{"compound": "a-InGaZnO₄ (low density, 5.53 g/cc)", "system": "O atom (bonded to 1 In and 3 Zn; 2.81 Å from the defect) at interstitial H (charge -1; as a hydroxyl; nearest metals Zn at 2.3 Å, Zn at 2.4 Å, Ga at 3.0 Å, In at 3.0 Å and Zn at 3.0 Å)", "method": "LAK on r2SCAN geometries", "remark": "such values missed their lab check; a learned potential made the glass; metals trap two of the electrons, and in HSE06 such forms are almost never as stable as charge +1; includes a lasting rearrangement of the glass; the sign means little, as η is near 1", "NQCC C_Q for ¹⁷O [MHz]": 3.26}